Computed values

compound	case	method	remark	¹⁷O QCC (C_Q) [MHz]
InGaZnO4 in a low-density amorphous state at 5.24 g/cm³	O atom (bonded to 1 In, 1 Ga and 1 Zn; 3.88 Å from the defect) at an O vacancy holding one H (charge +1; as H on metal; the missing O was bonded to 1 In, 1 Ga and 1 Zn; nearest metals Zn at 1.8 Å, In at 2.0 Å, Ga at 2.8 Å, Zn at 3.0 Å and Zn at 3.3 Å)	LAK on r²SCAN geometries	such values missed their lab check; a learned potential made the glass; the structure isn't a minimum in HSE06	4.45